Simulation summary

B₄N₂PAs (No. 160), uniaxial strain ∥ [112̄0]: +0.8% by mBEEF => calculated band gap 0.40 eV
Zr₃PtAl₃Ge₂ (No. 189) by mBEEF => calculated band gap 0.00 eV
calcium metatantalate (No. 123) by WC => calculated band gap 2.04 eV; vs expt.: CaTa2O6 (phase not stated): band gap 4.0 eV
Cd₂Hg₃STe₄ (No. 8) by GGA-PBEsol => calculated band gap 0.00 eV
sodium disulfide (No. 160) by evGW0@r2SCAN => calculated band gap 3.60 eV
Cs₂Hg₃Sn₂S₈ (No. 2) by HSE06 hybrid DFT => calculated band gap 2.75 eV
MgZnTe₂ (No. 26) by r2SCANh => calculated band gap 2.69 eV
Cu2HOCl (P4mm) by HSE06+D3(BJ) => calculated band gap 1.70 eV
ZnSc₂Hf (No. 123) by GGA-PBEsol => calculated band gap 0.00 eV
Ta2Pt3 (Fmmm) by DFT-LDA => calculated band gap 0.00 eV
Ta₂W₃C₅ (No. 38) by HSE06 hybrid DFT => calculated band gap 0.00 eV
BaMgAl₂Ga (No. 22) by optB88-vdW => calculated band gap 0.00 eV